- amorphous gallium zinc oxide with an atomic Ga:Zn ratio of 1:5, Zn atom (bonded to 4 O at 1.93 to 2.16 Å), defect-free, melt-quenched sample 3: LAK on r2SCAN geometries (remark: such values missed their lab check; a learned potential made the glass) ⁶⁷Zn quadrupolar coupling constant C_Q 30.5 MHz
- amorphous In-Ga-Zn oxide (In:Ga:Zn = 5:1:6), Zn atom (bonded to 3 O and 1 H; to 4 O without the defect; 1.74 Å from the defect) at an O vacancy holding one H (charge +1; as H on metal; the missing O was bonded to 1 In and 2 Zn; nearest metals Zn at 1.9 Å, Zn at 2.0 Å, In at 2.3 Å, Zn at 2.8 Å and Zn at 3.1 Å): LAK on r2SCAN geometries (remark: such values missed their lab check; a learned potential made the glass; includes a lasting rearrangement of the glass) ⁶⁷Zn quadrupolar coupling constant C_Q -26.9 MHz
- amorphous gallium zinc oxide with an atomic Ga:Zn ratio of 1:1, Zn atom (bonded to 4 O at 1.88 to 2.11 Å), defect-free, melt-quenched sample 5: LAK on r2SCAN geometries (remark: such values missed their lab check; a learned potential made the glass) ⁶⁷Zn quadrupolar coupling constant C_Q 22.5 MHz
- amorphous gallium zinc oxide with an atomic Ga:Zn ratio of 5:1, Zn atom (bonded to 4 O at 1.98 to 2.03 Å), defect-free, melt-quenched sample 3: LAK on r2SCAN geometries (remark: such values missed their lab check; a learned potential made the glass) ⁶⁷Zn quadrupolar coupling constant C_Q 19.9 MHz
- amorphous indium zinc oxide with an atomic In:Zn ratio of 1:2, Zn atom (bonded to 4 O; 2.51 Å from the defect) at interstitial H (charge +1; as a hydroxyl; nearest metals Zn at 2.4 Å, Zn at 2.5 Å, Zn at 2.5 Å, In at 2.6 Å and Zn at 2.6 Å): r²SCAN (remark: such values missed their lab check; a learned potential made the glass) ⁶⁷Zn quadrupolar coupling constant C_Q -20.2 MHz, asymmetry parameter η of the electric field gradient tensor 0.32
- amorphous In-Zn oxide (In:Zn = 1:3), Zn atom (bonded to 4 O; 2.90 Å from the defect) at interstitial H (charge +1; as a hydroxyl; nearest metals Zn at 2.4 Å, Zn at 2.5 Å, In at 2.6 Å, In at 2.9 Å and Zn at 2.9 Å): r²SCAN (remark: such values missed their lab check; a learned potential made the glass; includes a lasting rearrangement of the glass; the sign means little, as η is near 1) ⁶⁷Zn quadrupolar coupling constant C_Q -17.9 MHz, asymmetry parameter η of the electric field gradient tensor 0.99
- amorphous gallium zinc oxide with an atomic Ga:Zn ratio of 1:2, Zn atom (bonded to 4 O; 3.45 Å from the defect) at interstitial H (charge -1; as a hydroxyl; nearest metals Zn at 2.2 Å, Zn at 2.4 Å, Zn at 2.4 Å, Zn at 2.5 Å and Zn at 2.6 Å): HSE06 on r2SCAN geometries (remark: such values missed their lab check; a learned potential made the glass; metals trap two of the electrons, and in HSE06 such forms are almost never as stable as charge +1; includes a lasting rearrangement of the glass) ⁶⁷Zn quadrupolar coupling constant C_Q 24.2 MHz
- amorphous In-Zn oxide (In:Zn = 1:5), Zn atom (bonded to 4 O at 1.96 to 2.03 Å), defect-free, quenched sample 5: r2SCAN with semicore states (remark: such values missed their lab check; a learned potential made the glass; the sign means little, as η is near 1) ⁶⁷Zn quadrupolar coupling constant C_Q -7.5 MHz
- amorphous gallium zinc oxide with an atomic Ga:Zn ratio of 2:1, Zn atom (bonded to 4 O; 3.99 Å from the defect) at interstitial H (charge +1; as a hydroxyl; nearest metals Ga at 2.3 Å, Zn at 2.4 Å, Ga at 2.5 Å, Ga at 2.5 Å and Zn at 2.6 Å): r²SCAN (remark: such values missed their lab check; a learned potential made the glass) ⁶⁷Zn quadrupolar coupling constant C_Q -24.6 MHz, asymmetry parameter η of the electric field gradient tensor 0.89
- a-In–Ga–Zn–O with cation ratio In:Ga:Zn = 2:1:3, Zn atom (bonded to 4 O; 3.11 Å from the defect) at interstitial H (charge -1; as H on metal; nearest metals Zn at 1.7 Å, Zn at 1.9 Å, Zn at 2.5 Å, Zn at 2.8 Å and Zn at 3.1 Å): r²SCAN (remark: such values missed their lab check; a learned potential made the glass; usually not the lowest form at this charge; includes a lasting rearrangement of the glass) ⁶⁷Zn quadrupolar coupling constant C_Q -19.7 MHz, asymmetry parameter η of the electric field gradient tensor 0.35
- amorphous In-Ga-Zn oxide (In:Ga:Zn = 1:3:6), Zn atom (bonded to 4 O; 3.70 Å from the defect) at an O vacancy (charge +2; the missing O was bonded to 4 Zn; nearest metals Zn at 2.4 Å, Zn at 2.8 Å, Zn at 3.0 Å, Zn at 3.1 Å and Ga at 3.6 Å): LAK on r2SCAN geometries (remark: such values missed their lab check; a learned potential made the glass; includes a lasting rearrangement of the glass) ⁶⁷Zn quadrupolar coupling constant C_Q 24.8 MHz
- amorphous In-Ga-Zn oxide (In:Ga:Zn = 1:1:4), Zn atom (neighbours O at 1.88, 2.08 and 2.11 Å; H at 1.63 Å; nearest metal Ga at 2.66 Å; 1.35 Å from the defect) at an O vacancy holding one H (charge -1; as H on metal; the missing O was bonded to 2 Ga and 2 Zn; nearest metals Zn at 1.3 Å, Ga at 1.9 Å, Ga at 2.4 Å, Zn at 2.5 Å and Zn at 2.9 Å): LAK on r2SCAN geometries (remark: such values missed their lab check; a learned potential made the glass; metals trap two of the electrons, and in HSE06 such forms are almost never as stable as charge +1) ⁶⁷Zn quadrupolar coupling constant C_Q -34.2 MHz, asymmetry parameter η of the electric field gradient tensor 0.34
- a-In–Ga–Zn–O with cation ratio In:Ga:Zn = 1:4:1, Zn atom (bonded to 4 O; 2.45 Å from the defect) at interstitial H (charge -1; as H on metal; nearest metals Ga at 1.6 Å, Zn at 2.4 Å, Ga at 2.8 Å, Zn at 2.9 Å and Ga at 3.0 Å): LAK on r2SCAN geometries (remark: such values missed their lab check; a learned potential made the glass; usually not the lowest form at this charge; the sign means little, as η is near 1) ⁶⁷Zn quadrupolar coupling constant C_Q -28.0 MHz
- a-In–Ga–Zn–O with cation ratio In:Ga:Zn = 2:1:2, Zn atom (bonded to 4 O; 3.63 Å from the defect) at an O vacancy (charge +2; the missing O was bonded to 3 In and 1 Zn; nearest metals Zn at 2.0 Å, In at 2.2 Å, In at 2.6 Å, Zn at 2.8 Å and In at 3.2 Å): HSE06 on r2SCAN geometries (remark: such values missed their lab check; a learned potential made the glass; the sign means little, as η is near 1) ⁶⁷Zn quadrupolar coupling constant C_Q -21.3 MHz
- amorphous indium zinc oxide with an atomic In:Zn ratio of 1:1, Zn atom (bonded to 4 O; 2.64 Å from the defect) at interstitial H (charge -1; as a hydroxyl; nearest metals Zn at 2.4 Å, Zn at 2.5 Å, Zn at 2.6 Å, Zn at 2.8 Å and In at 3.3 Å): LAK on r2SCAN geometries (remark: such values missed their lab check; a learned potential made the glass; it may ionize in a larger cell; metals trap two of the electrons, and in HSE06 such forms are almost never as stable as charge +1; the sign means little, as η is near 1) ⁶⁷Zn quadrupolar coupling constant C_Q 14.0 MHz
- amorphous indium zinc oxide with an atomic In:Zn ratio of 5:1, Zn atom (bonded to 4 O; 3.55 Å from the defect) at an O vacancy (charge 0; the missing O was bonded to 3 In; nearest metals In at 1.8 Å, In at 1.9 Å, In at 2.2 Å, Zn at 3.4 Å and Zn at 3.5 Å): LAK on r2SCAN geometries (remark: such values missed their lab check; a learned potential made the glass; it may ionize in a larger cell; includes a lasting rearrangement of the glass) ⁶⁷Zn quadrupolar coupling constant C_Q 38.4 MHz
- amorphous InGaZnO$_{4}$ generated with a cooling rate of 3 K/ps, Zn atom (bonded to 4 O; 3.46 Å from the defect) at interstitial H (charge -1; as H on metal; nearest metals Ga at 1.8 Å, In at 1.9 Å, Ga at 2.6 Å, In at 2.8 Å and Zn at 3.5 Å): HSE06 on r2SCAN geometries (remark: such values missed their lab check; a learned potential made the glass; usually not the lowest form at this charge; includes a lasting rearrangement of the glass) ⁶⁷Zn quadrupolar coupling constant C_Q -18.1 MHz
- amorphous In-Ga-Zn oxide (In:Ga:Zn = 5:1:3), Zn atom (bonded to 4 O; 2.87 Å from the defect) at an O vacancy (charge 0; the missing O was bonded to 2 In and 2 Zn; nearest metals Zn at 1.5 Å, In at 1.9 Å, In at 2.0 Å, Zn at 2.9 Å and Zn at 3.5 Å): HSE06 on r2SCAN geometries (remark: such values missed their lab check; a learned potential made the glass; the structure isn't a minimum in HSE06) ⁶⁷Zn quadrupolar coupling constant C_Q 21.8 MHz
- a-In–Ga–Zn–O with cation ratio In:Ga:Zn = 1:3:2, Zn atom (bonded to 4 O; 2.82 Å from the defect) at interstitial H (charge -1; as a hydroxyl; nearest metals Ga at 2.4 Å, Zn at 2.5 Å, In at 2.6 Å, Zn at 2.8 Å and Zn at 2.8 Å): LAK on r2SCAN geometries (remark: such values missed their lab check; a learned potential made the glass; metals trap two of the electrons, and in HSE06 such forms are almost never as stable as charge +1) ⁶⁷Zn quadrupolar coupling constant C_Q 37.1 MHz
- a-In–Ga–Zn–O with cation ratio In:Ga:Zn = 1:2:1, Zn atom (bonded to 4 O at 1.91 to 2.03 Å), defect-free, melt-quenched sample 8: r2SCAN with semicore states (remark: such values missed their lab check; a learned potential made the glass) ⁶⁷Zn quadrupolar coupling constant C_Q 32.6 MHz
- a-In–Ga–Zn–O with cation ratio In:Ga:Zn = 3:1:2, Zn atom (with a share of the trapped electrons; neighbours O at 1.99, 2.03 and 2.07 Å; nearest metal Ga at 2.49 Å; 1.48 Å from the defect) at an O vacancy with one H 3.6 Å away (charge -1; as H on metal; the missing O was bonded to 3 In and 1 Ga; the metals nearest to the vacant site are Zn at 1.5 Å, Ga at 1.6 Å, In at 2.5 Å, Zn at 2.8 Å and Zn at 3.5 Å): r²SCAN (remark: such values missed their lab check; a learned potential made the glass; it may ionize in a larger cell; metals trap two of the electrons, and in HSE06 such forms are almost never as stable as charge +1) ⁶⁷Zn quadrupolar coupling constant C_Q -12.3 MHz, asymmetry parameter η of the electric field gradient tensor 0.35
- a-In–Ga–Zn–O with cation ratio In:Ga:Zn = 1:1:2, Zn atom (bonded to 3 O; 3.58 Å from the defect) at an O vacancy (charge 0; the missing O was bonded to 2 Ga and 1 Zn; nearest metals Ga at 1.5 Å, Ga at 1.7 Å, Zn at 2.0 Å, Zn at 3.5 Å and Ga at 3.6 Å): LAK on r2SCAN geometries (remark: such values missed their lab check; a learned potential made the glass) ⁶⁷Zn quadrupolar coupling constant C_Q 54.5 MHz